crystal  space group  case  theory  result
ZnCdHg₄Se₂Te₄  C2  -  HSE06 hybrid DFT  ΔEf -0.33 eV/atom
Sn₅S₆Se₄  C2/m  -  PET-OMat-S+D3(BJ) (machine-learned potential)  lowest ω_opt(Γ) (< 0 if imaginary) 31.17 1/cm
Nb₆RuAu  Pm3̄  neutral niobium vacancy (VNb), 32-atom simulation cell  HISS  D(E) averaged from about 0.4 eV below to about 0.4 eV above EF 0.548 states/eV per atom
eta-Ti₃N₂(112̄0) surface  -  t_film = 4.5 Å  HSE06 hybrid DFT  D(E) averaged from about 0.2 eV below to about 0.2 eV above EF 0.182 states/eV per atom